Crystal, Symmetry, System, Theory, Remark, Result
Cr3Si-type Mo3Sn, -, -3% biaxial (001) strain at constant perpendicular cell length, DFT (PBEsol), -, lowest optical phonon frequency at Γ (imaginary shown as negative) 113.4 cm⁻¹
Sb2S2Se, R-3m, -1.5% biaxial strain in the (0001) plane, PET-MAD-S 1.6+D3(BJ) (machine-learned potential), without LO-TO splitting, highest Γ-point phonon frequency 293 cm⁻¹
TiSnPtS6, "P3m1, no. 156", -, HSE06+D3(BJ), -, theoretical smallest valence-to-conduction band gap at the same k-point 0.972 eV; Voigt–Reuss–Hill shear modulus 34.55 GPa; aggregate Young's modulus Y (VRH) 84.89 GPa; C11 177.2 GPa; C12 45.84 GPa; C13 20.71 GPa
BaPtAu4, "Cmmm, no. 65", at 2 GPa, HSE06 hybrid DFT, -, lowest optical phonon frequency at Γ (imaginary shown as negative) 46.14 cm⁻¹